DFT results

| compound | case | method | remark | result |
|---|---|---|---|---|
| monoclinic hafnia | Pb dopant on a Hf site (Pb(Hf)), charge -1, spin 1/2, about C1 symmetry, nucleus: O with 2 Hf at 2.02 to 2.04 Å and 1 Pb at 2.29 Å, 2.29 Å from the atom with the most spin | PBEsol on HSE06 geometries | this charge is never the stable one | isotropic hyperfine interaction with the oxygen-17 nucleus -17.6 MHz; electron–nuclear dipolar coupling constant T for ¹⁷O (A∥ = A_iso + 2T) -9.64 MHz; ¹⁷O quadrupolar coupling constant C_Q 1.03 MHz; net spin within the atom's Voronoi cell 0.064 electrons |
| amorphous Al3O3N | reaction Al-O + NH3 → Al-NH2 + H-O of one molecule with one Al-O bond, at one 1.86 Å bond picked as typical, with the attacked Al bonded to 5 O and 1 N, and the leaving O to 3 Al at angles of 129° and 140° to the bond | r2SCAN+rVV10 | barely checked against measurements; a learned potential made the glass; other bonds change too; probably about 0.2 eV too low, to judge by coupled cluster on molecules; the search is unsure in glasses with a metal; includes a lasting rearrangement of the glass | barrier height ΔE‡ relative to the infinitely separated molecule and glass 3.44 eV |
| a-SiO2 surface at a coverage of 4.1 OH/nm² | band of the bend of OH bonded to Si (mixed with the Si-O stretch of OH bonded to Si; umbrella of SiH3 bonded to O; the 2nd highest in wavenumber of 3 such; one mode per cell) at the reacting site after the step O-H* + SiH3(NiPr2) → O-SiH3* + HNiPr2, 1.5 nm² surface cell | PBEsol | not checked against measurements; one small patch, and a learned potential made the glass; the product may have lower forms | IR intensity per cell with the field normal to the surface 140 km/mol |
| a single Ag adatom on Ag(111) under 1.5% of biaxial tension | - | transition-state theory on r2SCAN+rVV10 | not checked against measurements; only a scale, as the barrier is under 3 kT | jump rate per path along the easiest diffusion direction at 25 °C 1e+11 s⁻¹; jump rate per path along the easiest diffusion direction at 100 °C 1.8e+11 s⁻¹; jump rate per path along the easiest diffusion direction at 250 °C 3.2e+11 s⁻¹; jump rate per path along the easiest diffusion direction at 400 °C 4.4e+11 s⁻¹ |